| crystal | case | theory | remark | IR intensity increase ΔI per cell, as one line of the same peak height [km/mol] |
|---|---|---|---|---|
| hydrogen-terminated silicon (100)-(2×1) with one hydrogen atom at each end of every dimer | gain peak (mostly the antisymmetric N-C stretch of CH3 bonded to N) in the infrared difference spectrum (after less before, reacting groups only, field normal to the surface, 20 cm-1 line width) of the step Si-H* + HfCp(NMe2)3 → Si-Hf(C5H5)(NMe2)2* + HNMe2, lateral cell size 1.2 nm² | r2SCAN+rVV10 | not checked against measurements; this method's intensities are noisy on Si and Ge, and weak ones by twofold or more; the product may have lower forms | 10 |
| α-cristobalite SiO2(101) with 4.9 single silanols per nm² | gain peak (mostly the symmetric C-H stretch of CH3 bonded to O) in the infrared difference spectrum (after less before, reacting groups only, field normal to the surface, 20 cm-1 line width) of the step O-H* + Si(nPr)(OMe)3 → O-Si(nPr)(OMe)2* + MeOH, 1.6 nm² cell | r2SCAN+rVV10 | not checked against measurements; the product may have lower forms | 46 |